At the r²SCAN level, the recoil ejection of SiCl from the surface of (100)-oriented Si0.5Ge0.5 (2×1 surface reconstruction, termination of 1 Cl/dimer atom) (SiCl kicked as a whole normal to and out of the surface, 2 Si-Si and 1 Si-Ge bonds to the surface, Si lying 2.10 Å below the top atom, 1.22 nm² lateral cell, 0 K) (remark: not checked against measurements) shows a frozen-fragment dissociation energy for loss of neutral SiCl of 6.01 eV.

At the TASK level, interstitial oxygen near the interface of an Al2O3 layer on Ga-terminated GaAs(001) (2.4 Å into the GaAs from interface 2, the lower cation-terminated (001) face of GaAs against Al2O3, bonded to 1 As + 1 Ga at charge 0, bonded to 4 Ga at charge -2) (remark: one site in one model; its depth differs with its charge; the same calculation in HSE06 missed its lab check) shows an effective U for charge state -1 of -2.86 eV.

According to r²SCAN+rVV10, zinc-doped BeO, hexagonal BN-like polymorph with planarity enforced, 16.7% cation-site doping (σ = 0, single SQS configuration, Be40Zn8O48) (remark: not checked against measurements) has an energy difference from the wurtzite phase, E − E_wurtzite of 265.7 meV per formula unit.

At the r²SCAN level, wurtzite AlN with O on 6.25% of the anion sites and compensating vacancies on 2.08% of the cation sites ((0001) film at -3% biaxial strain, Al47N45O3 cell, uniform polarization reversal through the layered hexagonal structure) shows a c-axis spontaneous polarization, half the polarization change on switching of 145.1 μC/cm2.